crystal, functional, remark, result
cubic CeO2(111)/rhombohedral Bi2Te3(0001), r2SCAN+rVV10, -, interface separation energy 0.301 J m-2; d_min (film–substrate) 3.09 Å; interface dipole potential step ΔV -0.00557 eV
Im-3m Na(100) on Fm-3m YPo(100), r2SCAN+rVV10, -, interface separation energy 0.405 J m-2; d_min (film–substrate) 3.20 Å; work function of the film minus that of the substrate -0.670 eV
cubic NiAl(110)/trigonal ZrSe2(0001), r2SCAN+rVV10, -, d_min (film–substrate) 2.40 Å; interface dipole potential step ΔV -0.348 eV
tetragonal Pt2Si(101)/wolframite-type ZnWO4(010), r2SCAN+rVV10, -, d_min (film–substrate) 2.25 Å; interface dipole potential step ΔV 0.287 eV
3C-Ag(100)/hexagonal LaSeF(10-10), r2SCAN+rVV10, this method failed a lab check: work of separation, interface separation energy 0.373 J m-2
tetragonal Ba2OTe(001) contacted by ζ-Fe2N-type W2C(111), r2SCAN+rVV10 with HSE06 band edges, this method failed a lab check: a barrier's change between two metals on one substrate, φBn 0.297 eV; φBp 2.12 eV
Sn(100)/Sn-terminated CaSnO3(010), r2SCAN+rVV10 with HSE06 band edges, -, φBn 1.13 eV
Zn0.625Mg0.375S0.9375Te0.0625/Al0.4375Ga0.5625As on GaAs(110), HSE06+SOC, this method failed a lab check: barrier for electrons, conduction band step from the first layer to the second layer 0.362 eV
"body-centered cubic Li(110)/orthorhombic SrSn(001), lattice match 3", r2SCAN+rVV10, -, interface separation energy 1.10 J m-2; d_min (film–substrate) 2.74 Å; work function of the film minus that of the substrate -0.0462 eV
Fm-3m MgS(100) on R-3m NaInSe2(10-14), r2SCAN+rVV10, -, interface separation energy 0.350 J m-2; d_min (film–substrate) 2.93 Å; interface dipole potential step ΔV 0.0465 eV
anti-K2NiF4-type Ca4P2O(001)/tetragonal InGaAs2(100) [zincblende (110)], r2SCAN+rVV10, -, interface separation energy 0.692 J m-2; d_min (film–substrate) 2.60 Å; interface dipole potential step ΔV -1.40 eV
hexagonal K3Sb(0001)/tetragonal CuInSe2(103) heterojunction, r2SCAN+rVV10 with HSE06 band edges, -, valence band step from the substrate to the film 0.224 eV; conduction band step from the substrate to the film 0.351 eV
K(110)/SrF2(111), r2SCAN+rVV10, -, interfacial distance 2.68 Å
P-31c Ti3O(10-11) on P4/mbm RbAlF4(001), r2SCAN+rVV10 with HSE06 band edges, this method failed a lab check: a barrier's change between two metals on one substrate, φBn 1.51 eV; φBp 8.15 eV
orthorhombic perovskite GdGaO3(001)/tetragonal CuGaSe2(110), r2SCAN+rVV10, -, interface separation energy 1.27 J m-2; d_min (film–substrate) 1.90 Å; interface dipole potential step ΔV -1.03 eV
"F-43m AlAs(110) on C2/m Al2O3(100), fit 2", r2SCAN+rVV10 with HSE06 band edges, -, valence band step from the substrate to the film 3.37 eV; conduction band step from the substrate to the film -1.29 eV